Relaxed structures from a DFT study of one impact of a neutral 25 eV He atom on Si(100)-(2×1), with one H on each dimer atom; incident along the normal, aimed at a point 0.1 Å from the highest Si atom, on a line that passes 0.58 Å from H 1.4 Å above the top and 0.10 Å from Si at the top

They can include metastable forms, forms that only their symmetry keeps from distorting, and reference structures, such as a clean host or a free molecule. Many lattices were held, and may come from another functional. Learned potentials proposed many of the starting structures, and made any amorphous part.

A slab after an impact (47 H and 144 Si atoms, net moment 1 μB), relaxed in r2SCAN with the first 64 atoms held:
191
Lattice="10.8715 10.8715 0 -10.8715 10.8715 0 0 0 27.1" pbc="T T F"
H 0.806 0.806 2.006
H 1.912 1.912 2.006
H -1.914 3.522 2
H 3.524 3.524 2.006
H -0.804 4.632 2
H 4.63 4.63 2.006
H -4.63 6.241 2.006
H 0.804 6.239 2
H 6.242 6.242 2.006
H -3.524 7.348 2.006
H 7.348 7.348 2.006
H 1.914 7.35 2
H -7.35 8.957 2
H -1.912 8.959 2.006
H 3.522 8.957 2
H 8.959 8.959 2.006
H -6.239 10.068 2
H -0.806 10.066 2.006
H 4.632 10.068 2
H 10.066 10.066 2.006
H -4.632 11.675 2
H 0.806 11.677 2.006
H 6.239 11.675 2
H -3.522 12.786 2
H 1.912 12.784 2.006
H 7.35 12.786 2
H -1.914 14.393 2
H 3.524 14.395 2.006
H -0.804 15.504 2
H 4.63 15.502 2.006
H 0.804 17.111 2
H 1.914 18.222 2
Si 0 0 2.928
Si -2.718 2.718 2.928
Si 2.718 2.718 2.928
Si -5.436 5.436 2.928
Si 0 5.436 2.928
Si 5.436 5.436 2.928
Si -8.154 8.154 2.928
Si -2.718 8.154 2.928
Si 2.718 8.154 2.928
Si 8.154 8.154 2.928
Si -5.436 10.872 2.928
Si 0 10.872 2.928
Si 5.436 10.872 2.928
Si -2.718 13.589 2.928
Si 2.718 13.589 2.928
Si 0 16.307 2.928
Si -1.359 1.359 4.287
Si -4.077 4.077 4.287
Si 1.359 4.077 4.287
Si -6.795 6.795 4.287
Si -1.359 6.795 4.287
Si 4.077 6.795 4.287
Si -9.513 9.513 4.287
Si -4.077 9.513 4.287
Si 1.359 9.513 4.287
Si 6.795 9.513 4.287
Si -6.795 12.231 4.287
Si -1.359 12.231 4.287
Si 4.077 12.231 4.287
Si -4.077 14.948 4.287
Si 1.359 14.948 4.287
Si -1.359 17.666 4.287
Si -2.717 5.436 5.626
Si 0 8.153 5.626
Si -8.153 10.871 5.626
Si 2.718 10.871 5.625
Si -5.435 13.589 5.626
Si 5.437 13.588 5.624
Si -2.717 16.306 5.625
Si 0.001 19.024 5.625
Si 0.001 2.717 5.658
Si 2.719 5.435 5.657
Si -5.435 8.154 5.657
Si 5.436 8.153 5.658
Si -2.717 10.871 5.657
Si 8.155 10.87 5.657
Si 0.001 13.589 5.657
Si 2.719 16.306 5.656
Si -1.375 4.094 6.999
Si -4.06 6.776 6.998
Si 1.342 6.81 6.998
Si -6.813 9.528 6.997
Si -1.34 9.494 6.999
Si 4.06 9.53 6.999
Si -9.494 12.212 7
Si -4.093 12.248 6.997
Si 1.378 12.213 6.997
Si 6.777 12.246 6.998
Si -6.776 14.93 6.999
Si 4.094 14.927 6.997
Si -1.376 14.965 6.997
Si -4.058 17.647 6.997
Si 1.343 17.681 6.997
Si -1.341 20.364 6.999
Si -2.748 2.746 8.352
Si -0.026 5.462 8.359
Si -2.688 8.122 8.355
Si 2.688 8.183 8.354
Si -10.843 10.842 8.355
Si 0.031 10.843 8.354
Si -5.466 10.901 8.352
Si 5.406 10.9 8.356
Si -8.124 13.559 8.357
Si -2.747 13.62 8.355
Si 2.748 13.557 8.357
Si -5.406 16.278 8.355
Si -0.028 16.334 8.354
Si 5.463 16.275 8.353
Si -2.688 18.992 8.356
Si 2.687 19.053 8.355
Si 1.362 4.074 9.622
Si 4.078 6.797 9.616
Si -4.078 9.512 9.613
Si 6.796 9.511 9.616
Si -1.359 12.229 9.615
Si 9.511 12.23 9.615
Si 1.36 14.946 9.618
Si 4.076 17.664 9.615
Si -1.357 6.793 9.804
Si 1.36 9.515 9.803
Si -6.794 12.228 9.802
Si 4.077 12.229 9.809
Si -4.076 14.949 9.805
Si 6.792 14.946 9.801
Si -1.356 17.662 9.804
Si 1.356 20.382 9.804
Si -0.001 2.718 10.936
Si 2.719 5.437 10.938
Si -5.436 8.151 10.928
Si 5.436 8.154 10.933
Si -2.718 10.87 10.929
Si 8.154 10.87 10.932
Si -0.001 13.588 10.932
Si 2.719 16.305 10.933
Si -2.722 5.434 11.195
Si 0 8.157 11.196
Si -8.15 10.865 11.195
Si 2.717 10.87 11.205
Si -5.43 13.584 11.195
Si 5.437 13.589 11.203
Si -2.716 16.306 11.202
Si 0.001 19.021 11.201
Si 1.283 1.423 12.424
Si -1.289 3.997 12.427
Si 4.013 4.153 12.425
Si 1.437 6.723 12.428
Si -4.156 6.872 12.423
Si 6.718 6.873 12.427
Si -6.714 9.433 12.424
Si 4.157 9.433 12.431
Si -1.439 9.59 12.425
Si 9.433 9.586 12.426
Si -3.999 12.149 12.426
Si 6.874 12.149 12.429
Si 1.28 12.307 12.429
Si -1.28 14.867 12.429
Si 3.997 15.024 12.43
Si 1.438 17.584 12.429
Si 2.189 3.246 13.57
Si 0.499 4.936 13.632
Si -5.943 5.943 13.638
Si 4.933 5.944 13.642
Si -7.643 7.645 13.638
Si 3.228 7.645 13.642
Si -3.227 8.659 13.636
Si 7.644 8.661 13.638
Si -4.928 10.362 13.637
Si 5.943 10.364 13.642
Si -0.509 11.376 13.64
Si 10.362 11.373 13.638
Si -2.211 13.077 13.638
Si 8.661 13.079 13.64
Si 2.21 14.095 13.642
Si 0.508 15.797 13.641
H 0.141 5.285 15.04
H -5.565 5.57 15.034
H 5.308 5.565 15.037
H -8.018 8.022 15.034
H 2.856 8.017 15.041
H -2.853 8.283 15.033
H 8.021 8.286 15.033
H -5.304 10.735 15.033
H 5.57 10.74 15.039
H -0.134 11.001 15.037
H 10.739 10.998 15.034
H -2.586 13.452 15.034
H 8.287 13.451 15.037
H 2.584 13.721 15.039
H 0.133 16.172 15.037
